Calculated properties

* CuGeSiP3 (space group Cc, No. 9): DFT (r2SCAN) volume 18 Å³ per atom
* V5Cr4Ru (space group P4/mmm, No. 123), no spin: DFT (r2SCAN) volume 12 Å³ per atom